DFT results

Calculations on GaInMgSe2Te2 [R3m] (wavelength: 430, thickness: 400, diameter: 20, bias: 0.8, gap: G0W0, bands: semilocal) with G0W0 from r2SCAN, with r2SCAN's spin-orbit correction yield a calculated band gap energy Eg of the photodiode material of 2.06 eV. Calculations on As3BaBiMg4Sr [C2/m] (wavelength: 580, thickness: 500, diameter: 5, bias: 0, gap: HSE06, bands: semilocal) with HSE06, with r2SCAN's spin-orbit correction yield a calculated band gap energy Eg of the photodiode material of 1.01 eV. Calculations on Zn6Ge5SiAs12 [I-4] with HSE06, with r2SCAN's spin-orbit correction yield a calculated band gap energy Eg of the photodiode material of 0.89 eV. Calculations on HgS4Tl2 [I-4] (wavelength: 940, thickness: 800, diameter: 10, bias: 2.8, gap: HSE06, bands: hse06) with HSE06, with r2SCAN's spin-orbit correction yield a calculated band gap energy Eg of the photodiode material of 1.13 eV. Calculations on Ca2GaIn2O8Sc [Cm] with HSE06, with r2SCAN's spin-orbit correction yield a calculated band gap energy Eg of the photodiode material of 3.27 eV. Calculations on As2CdGe3P4Zn2 [Fdd2] with HSE06, with r2SCAN's spin-orbit correction yield a calculated band gap energy Eg of the photodiode material of 1.60 eV. Calculations on Ba2N3P [Cmce] (wavelength: 248, thickness: 2000, diameter: 50, bias: 3, gap: HSE06, bands: semilocal) with HSE06, with r2SCAN's spin-orbit correction yield a calculated band gap energy Eg of the photodiode material of 2.50 eV. With HSE06, with r2SCAN's spin-orbit correction, we obtain for GeInSe3 [R-3] (wavelength: 470, thickness: 400, diameter: 20, bias: 0.8, gap: HSE06, bands: semilocal) a calculated band gap energy Eg of the photodiode material of 1.41 eV. With HSE06, with r2SCAN's spin-orbit correction, we obtain for WZ aluminum arsenide (wavelength: 355, thickness: 2000, diameter: 50, bias: 3, gap: HSE06, bands: semilocal) a calculated band gap energy Eg of the photodiode material of 2.28 eV. Calculations on As8Cd4Ge3Si [P-4] (wavelength: 850, thickness: 800, diameter: 10, bias: 2.8, gap: HSE06, bands: hse06) with HSE06, with r2SCAN's spin-orbit correction yield a calculated band gap energy Eg of the photodiode material of 0.71 eV. Calculations on bismuth silicon oxide [I23] (wavelength: 248, thickness: 2000, diameter: 50, bias: 3, gap: HSE06, bands: semilocal, permittivity: 56) with HSE06, with r2SCAN's spin-orbit correction (remark: with an input set by hand) yield a calculated band gap energy Eg of the photodiode material of 3.31 eV. Calculations on AlVO4 [C2/m] (wavelength: 266, thickness: 1000, diameter: 30, bias: 2, gap: HSE06, bands: semilocal) with HSE06, without spin-orbit coupling yield a calculated band gap energy Eg of the photodiode material of 3.86 eV. With HSE06, with r2SCAN's spin-orbit correction, we obtain for bismuth diselenide [C2/m] a calculated band gap energy Eg of the photodiode material of 0.77 eV. With HSE06, with r2SCAN's spin-orbit correction and a shift set by hand, we obtain for magnesium silicon arsenide [C222] (wavelength: 850, thickness: 600, diameter: 5, bias: 1.2, gap: HSE06, bands: hse06, shift: -0.3) (remark: with an input set by hand) a calculated band gap energy Eg of the photodiode material of 1.24 eV. With HSE06, with r2SCAN's spin-orbit correction, we obtain for ZrGeO4 [I41/amd] (wavelength: 193, thickness: 1200, diameter: 40, bias: 3, gap: HSE06, bands: semilocal) a calculated band gap energy Eg of the photodiode material of 6.31 eV. With HSE06, with r2SCAN's spin-orbit correction, we obtain for Al4Ba7Bi4O24Sr [P-43m] (wavelength: 580, thickness: 500, diameter: 5, bias: 0, gap: HSE06, bands: semilocal) a calculated band gap energy Eg of the photodiode material of 1.31 eV. With HSE06, with r2SCAN's spin-orbit correction, we obtain for MgGa2Se4 [R-3m] (wavelength: 850, thickness: 1000, diameter: 20, bias: 1, gap: HSE06, bands: hse06) a calculated band gap energy Eg of the photodiode material of 1.13 eV. With HSE06, without spin-orbit coupling, we obtain for sodium magnesium hydride [Pnma] (wavelength: 193, thickness: 2000, diameter: 80, bias: 5, gap: HSE06, bands: semilocal) a calculated band gap energy Eg of the photodiode material of 4.53 eV. With HSE06, with r2SCAN's spin-orbit correction, we obtain for Mg5Sb12Sn6Zn [I-4] (wavelength: 850, thickness: 1000, diameter: 20, bias: 1, gap: HSE06, bands: hse06) a calculated band gap energy Eg of the photodiode material of 0.65 eV. With HSE06, with r2SCAN's spin-orbit correction and a shift set by hand, we obtain for O16PbSn7 [Fmmm] (wavelength: 355, thickness: 2000, diameter: 50, bias: 3, gap: HSE06, bands: semilocal, shift: 0.2) (remark: with an input set by hand) a calculated band gap energy Eg of the photodiode material of 2.63 eV. Calculations on HgCdBr4 [R-3m] (wavelength: 355, thickness: 2000, diameter: 50, bias: 3, gap: HSE06, bands: semilocal) with HSE06, with r2SCAN's spin-orbit correction yield a calculated band gap energy Eg of the photodiode material of 2.93 eV. Calculations on In4S3Se [P63/mmc] (wavelength: 405, thickness: 500, diameter: 20, bias: 1.2, gap: HSE06, bands: semilocal) with HSE06, with r2SCAN's spin-orbit correction yield a calculated band gap energy Eg of the photodiode material of 1.57 eV. Calculations on Hf2N2O3Zr [Cmcm] (wavelength: 248, thickness: 2000, diameter: 50, bias: 3, gap: HSE06, bands: semilocal) with HSE06, with r2SCAN's spin-orbit correction yield a calculated band gap energy Eg of the photodiode material of 4.43 eV. Calculations on palladium phosphide sulfide [Pbcn] with HSE06, with r2SCAN's spin-orbit correction yield a calculated band gap energy Eg of the photodiode material of 1.80 eV. Calculations on Al2As3Tl [Cc] (wavelength: 630, thickness: 600, diameter: 10, bias: 0.5, gap: HSE06, bands: semilocal) with HSE06, with r2SCAN's spin-orbit correction yield a calculated band gap energy Eg of the photodiode material of 1.28 eV. With HSE06, with r2SCAN's spin-orbit correction, we obtain for As2CaO6 [P-31m] (wavelength: 193, thickness: 2000, diameter: 80, bias: 5, gap: HSE06, bands: semilocal) a calculated band gap energy Eg of the photodiode material of 5.71 eV. With HSE06, with r2SCAN's spin-orbit correction, we obtain for NaS4SbSr2 [Cm] (wavelength: 580, thickness: 500, diameter: 5, bias: 0, gap: HSE06, bands: semilocal) a calculated band gap energy Eg of the photodiode material of 1.95 eV. Calculations on Ge3Si [P3m1] (wavelength: 940, thickness: 600, diameter: 5, bias: 1.2, gap: HSE06, bands: hse06) with HSE06, with r2SCAN's spin-orbit correction yield a calculated band gap energy Eg of the photodiode material of 0.57 eV. With HSE06, with r2SCAN's spin-orbit correction, we obtain for As2CaLa [P63/mmc] (wavelength: 850, thickness: 1500, diameter: 20, bias: 2, gap: HSE06, bands: hse06) a calculated band gap energy Eg of the photodiode material of 0.69 eV. Calculations on La2Pd2O5 [P42/m] with HSE06, with r2SCAN's spin-orbit correction yield a calculated band gap energy Eg of the photodiode material of 2.87 eV. Calculations on In2KNaO5Zn [P3m1] (wavelength: 248, thickness: 2000, diameter: 50, bias: 3, gap: HSE06, bands: semilocal) with HSE06, with r2SCAN's spin-orbit correction yield a calculated band gap energy Eg of the photodiode material of 2.98 eV. With HSE06, without spin-orbit coupling, we obtain for rhombohedral aluminium carbide [R-3m] (wavelength: 250, thickness: 2000, diameter: 50, bias: 3, gap: HSE06, bands: semilocal) a calculated band gap energy Eg of the photodiode material of 2.16 eV.